compound, case, method, remark, "electron affinity χ of the positively poled surface, referenced to the bulk conduction band minimum [eV]", electron affinity from the bulk CBM at the negative polar surface [eV]
"free-standing wz-AlN(0001) (bulk space group P6_3mc, thickness of 6 cation layers)", "2×2 supercell, 3 NH2⁻ adsorbed on the positive surface and as many H⁺ on the negative surface per 33 Å² cell", HSE06 on r2SCAN+rVV10 geometries, not checked against measurements; sensitive to the arrangement of H; the k-mesh can miss a band edge, 0.69, -0.91